DFT-HSE06 run on Ag7Al3 in P-1 (remark: doubtful: it includes the strain energy of another functional's geometry) finished: ΔEf = -0.05 eV per atom
vdW-DF-cx run on Ba2Sr2HfTiS8 in Amm2 (remark: doubtful: it includes the strain energy of another functional's geometry) finished: ΔEf = -2.15 eV per atom
DFT-PBEsol run on Hf3Ta4C7 in R-3m finished: ΔEf = -0.83 eV per atom
vdW-DF-cx run on In5CP3N in Cm (remark: doubtful: it includes the strain energy of another functional's geometry) finished: ΔEf = 0.38 eV per atom
r²SCAN+D3(BJ) run on NpOI in P4/nmm finished: ΔEf = -2.64 eV per atom
SevenNet-0 (machine-learned potential) run on Ag2H2F5 in Immm finished: ΔEf = -1.29 eV per atom
DFT-PBEsol run on Ca2Zn2PS2Cl in Imm2 finished: ΔEf = -1.13 eV per atom
MACE-MPA-0 (machine-learned potential) run on Mn2Co in I41/amd (remark: not the ground state) finished: ΔEf = -0.04 eV per atom
DFT-PBEsol run on ordered W0.75Mo0.25 in P4/nmm finished: ΔEf = 0.00 eV per atom
DFT-r2SCAN run on YNiAl2 in Cmmm finished: ΔEf = -0.62 eV per atom
DFT-PBEsol run on La2CuPd5Ni4 in Cmmm finished: ΔEf = -0.40 eV per atom
DFT-PBEsol run on ordered Cd0.2Hg0.8S0.2Se0.8 in Imm2 finished: ΔEf = -0.27 eV per atom
TM run on Ga2Si2O7 in C2/m (remark: doubtful: it includes the strain energy of another functional's geometry) finished: ΔEf = -2.41 eV per atom
DFT-PBEsol run on Ta4Nb5 in P-3m1 finished: ΔEf = 0.00 eV per atom
DFT-PBEsol run on LiInSe2 in R-3m finished: ΔEf = -0.81 eV per atom
DFT-r2SCAN run on BeAg2SnS4 in I-42m finished: ΔEf = -0.53 eV per atom